At the PBE level, B2 YAu (Pm$\bar{3}$m) shows a DOS near E$_F$ (about ±0.2 eV) of 0.603 states/eV per atom, an average band velocity magnitude at E$_F$ of 6.003 10⁵ m/s, a shear modulus (VRH average) of 32.60 GPa, a VRH-averaged elastic modulus E of 86.74 GPa, an elastic tensor component C$_{11}$ of 126.9 GPa and an elastic tensor component C$_{12}$ of 64.37 GPa.
According to PBE, W$_3$GeSi$_5$ (Cm) ([001]–[010] shear strain: +3%) (remark: doubtful) has a DOS near E$_F$ (about ±0.2 eV) of 0.118 states/eV per atom.
According to rev-vdW-DF2, Ge$_6$SiC$_3$ (R3m) has a DOS near E$_F$ (about ±0.2 eV) of 0.310 states/eV per atom.
According to PBE, HfCrNbN3 (I4mm) (on the lattice of HfTiNbN3) has a DOS near E$_F$ (about ±0.2 eV) of 0.399 states/eV per atom, a spin polarization near E$_F$ of 10.60 %, a maximum local spin moment of 2.441 μ_B, a direction-averaged Drude plasma frequency of 6.069 eV, an ω$_p$ (basal plane) of 7.299 eV and a product of resistivity and electron mean free path, averaged over directions of 9.431 10⁻¹⁶ Ω m².
At the rev-vdW-DF2 level, CdInNH2 (P-6m2) shows a DOS near E$_F$ (about ±0.2 eV) of 0.331 states/eV per atom.
According to PBEsol, VInC$_2$ (P3m1) (uniaxially strained by +2% along [0001], zero transverse strain) (remark: doubtful) has a DOS near E$_F$ (about ±0.2 eV) of 0.364 states/eV per atom.
According to LDA, PdO$_2$ (palladium(IV) oxide) (P4$_2$/mnm) has a DOS near E$_F$ (about ±0.2 eV) of 0.772 states/eV per atom.
At the LDA level, Si (Pm-3m) (+2% biaxial strain in the (111) plane) shows a DOS near E$_F$ (about ±0.2 eV) of 0.442 states/eV per atom, an average band velocity magnitude at E$_F$ of 12.61 10⁵ m/s, a total energy per atom referenced to zero strain of 4.640 meV/atom and a ⟨σ$_∥$⟩ (tension positive) of 1.745 GPa.
According to r2SCAN, AlFe$_3$H (Pm$\bar{3}$m) (-2.4% uniaxial strain parallel to [110]) has a DOS near E$_F$ (about ±0.2 eV) of 0.493 states/eV per atom, a spin polarization near E$_F$ of -30.92 % and a maximum local spin moment of 2.418 μ_B.
At the PBEsol level, Fe$_2$BaP$_2$ (I4/mmm) (P = 2.5 GPa) shows a DOS near E$_F$ (about ±0.2 eV) of 0.502 states/eV per atom.
According to PBEsol, IrMoO5 (Amm2) (+1.2% biaxial strain in the (001) plane) has a DOS near E$_F$ (about ±0.2 eV) of 0.278 states/eV per atom, a total energy per atom referenced to zero strain of 5.847 meV/atom and a ⟨σ$_∥$⟩ (tension positive) of 6.418 GPa.
At the revPBE+D3(BJ) level, L12 InAg$_3$ shows a DOS near E$_F$ (about ±0.2 eV) of 0.282 states/eV per atom and an average band velocity magnitude at E$_F$ of 12.74 10⁵ m/s.
At the r2SCAN level, C54 titanium disilicide (P = 6 GPa) shows a DOS near E$_F$ (about ±0.2 eV) of 0.332 states/eV per atom.
According to PBEsol, Sn$_2$Ag$_5$Zr (Pmm2) (-1% isotropic strain within the (100) plane) has a DOS near E$_F$ (about ±0.2 eV) of 0.440 states/eV per atom, a total energy per atom referenced to zero strain of 1.918 meV/atom and a ⟨σ$_∥$⟩ (tension positive) of -1.652 GPa.
According to PBE, GaZnAuAs$_2$ (P2/m) has a DOS near E$_F$ (about ±0.2 eV) of 0.329 states/eV per atom.
At the WC level, YNi$_2$B$_2$C (yttrium nickel borocarbide) (I4/mmm) (remark: doubtful) shows a DOS near E$_F$ (about ±0.2 eV) of 0.474 states/eV per atom.
According to PBE, SnVS$_4$ (P$\bar{3}$m1) (remark: doubtful) has a DOS near E$_F$ (about ±0.2 eV) of 0.317 states/eV per atom and a spin polarization near E$_F$ of 88.88 %.
According to LDA, BC8 germanium has a DOS near E$_F$ (about ±0.2 eV) of 0.201 states/eV per atom and a total-energy difference E − E_P43212 of 7.01 meV/atom.
According to LDA, PbSi$_7$ (Pm) (fixed GeSi$_7$ cell) has a DOS near E$_F$ (about ±0.2 eV) of 0.096 states/eV per atom.
According to PBEsol, TiTaZr$_2$Si$_4$ (Pm) (uniaxially strained by +3% along [100], zero transverse strain) has a DOS near E$_F$ (about ±0.2 eV) of 0.430 states/eV per atom, a total energy per atom referenced to zero strain of 13.72 meV/atom and an axial stress under uniaxial loading (tensile positive) of 8.817 GPa.
At the optB88-vdW level, Ni$_2$Pd$_3$RhFe$_2$ (Pmmm) shows a DOS near E$_F$ (about ±0.2 eV) of 0.764 states/eV per atom, a spin polarization near E$_F$ of -41.35 % and a maximum local spin moment of 3.102 μ_B.
At the PBEsol level, 4H-Cu (P63/mmc) shows a DOS near E$_F$ (about ±0.2 eV) of 0.309 states/eV per atom, a shear modulus (VRH average) of 57.19 GPa, a VRH-averaged elastic modulus E of 153.9 GPa, an elastic tensor component C$_{11}$ of 256.6 GPa, an elastic tensor component C$_{12}$ of 148.5 GPa and an elastic tensor component C$_{13}$ of 99.71 GPa. In experiments on Cu (Fm-3m), the shear modulus is 44 GPa (approximate). In experiments on Cu (fcc, Fm-3m), the Young's modulus is 129.8 GPa.
At the PBEsol level, NiPdMnFe (Pmmm) shows a DOS near E$_F$ (about ±0.2 eV) of 0.966 states/eV per atom, an average band velocity magnitude at E$_F$ of 3.305 10⁵ m/s, a spin polarization near E$_F$ of -58.47 % and a maximum local spin moment of 3.798 μ_B.
At the r2SCAN level, IrLaP (I4$_1$md) (-2.25% isotropic strain within the (110) plane) shows a DOS near E$_F$ (about ±0.2 eV) of 0.631 states/eV per atom, a total energy per atom referenced to zero strain of 14.88 meV/atom and a ⟨σ$_∥$⟩ (tension positive) of -5.125 GPa.
According to PW91, Zn$_2$CuO$_3$ (Imm2) has a DOS near E$_F$ (about ±0.2 eV) of 0.768 states/eV per atom and a maximum local spin moment of 0.000 μ_B.
At the PBEsol level, PdAu (R-3m) (+1% biaxial strain in the (0001) plane) (remark: doubtful) shows a DOS near E$_F$ (about ±0.2 eV) of 0.668 states/eV per atom.
At the PBEsol level, LaPd (Cmcm) shows a DOS near E$_F$ (about ±0.2 eV) of 0.749 states/eV per atom, an average band velocity magnitude at E$_F$ of 4.972 10⁵ m/s, a direction-averaged Drude plasma frequency of 4.824 eV and a product of resistivity and electron mean free path, averaged over directions of 12.02 10⁻¹⁶ Ω m².
According to MS2, CuSbS$_2$ (copper antimony disulphide) (R$\bar{3}$m) has a DOS near E$_F$ (about ±0.2 eV) of 0.142 states/eV per atom.
At the SCAN level, CN2Nb2W (Immm, orthorhombic) shows a DOS near E$_F$ (about ±0.2 eV) of 0.481 states/eV per atom.
According to r²SCAN+rVV10, Pd4Pt2Si3 (Amm2) has a DOS near E$_F$ (about ±0.2 eV) of 0.183 states/eV per atom.
According to PBE, ZrNb$_2$C (P6$_3$/mmc) has a DOS near E$_F$ (about ±0.2 eV) of 1.053 states/eV per atom.
At the PBE level, BiHgO$_2$ (P4mm) (P = 4 GPa) shows a DOS near E$_F$ (about ±0.2 eV) of 0.982 states/eV per atom and an average band velocity magnitude at E$_F$ of 1.658 10⁵ m/s.